- Pb5S3SeSnTe2 (Cm, No. 8): MGGAC median energy of the optical transitions 3.134 eV
- Pb2SeTe (Pmn21), (100) surface, 9.1 Å film: HSE06 hybrid DFT surface energy 0.21 J/m2
- GeNbPt (010) surface (P2_1/m, No. 11), film thickness 3.9 Å: GGA-PBEsol work function 4.61 eV
- NaCl-type InP, Te dopant on an In site (TeIn), sublattice concentration 1/27: BLYP (remark: doubtful: it includes the strain energy of another functional's geometry) substitution energy 0.66 eV
- Pb6S5Se (Pmmm, No. 47), neutral Se antisite on the S site (SeS) (site 1 of 3), supercell size: 24 atoms: HSE06 hybrid DFT calculated widest gap near the Fermi level 0.782 eV, calculated gap between filled and empty levels 0.782 eV
- TaIr3 (R-3m), (0001) surface, 17.8 Å film: MS1 density of states within about 0.2 eV of the Fermi level 0.552 states/eV per atom
- Cd2Zn3O5 (R-3m), In substituting for Cd, 1 in 8: vdW-DF2 (remark: doubtful: it includes the strain energy of another functional's geometry) substitution energy -0.44 eV
- BaGeO4Sr (P2_1/m, No. 11), neutral Ba self-interstitial (Ba_i), 28-site supercell, all Δμ = 0 relative to the elemental phases: r²SCAN+rVV10 formation energy 1.01 eV
- HfO4W (110) surface (I4_1md, No. 109), film thickness 9.6 Å: HSE06 hybrid DFT ionization energy 4.69 eV
- LuRhSn (P-62m), (10-10) surface, 19.5 Å film: r2SCAN meta-GGA surface energy 1.50 J/m2
- NbTa2W5 (Pmm2, No. 25): HSE03 density of states within about 0.4 eV of the Fermi level 0.677 states/eV per atom
- ordered InGa0.5Al0.5O3 (P1, No. 1), neutral In vacancy (VIn) (4-fold site), supercell size: 30 atoms: HSE06@PBE (remark: doubtful) calculated widest gap near the Fermi level 1.379 eV